RPBE run on Ta self-diffusion along the Σ3 (112)[1-10] symmetric tilt grain boundary in bcc Ta (remark: the same calculation in r2SCAN missed its lab check) finished: migration activation energy of Ta monovacancies along [1-10] = 0.69 eV, migration activation energy of Ta monovacancies along [11-1] = 0.37 eV, E_m(Ta_i) along [1-10], self-interstitial = 1.17 eV, E_m(Ta_i) along [11-1], self-interstitial = 0.00 eV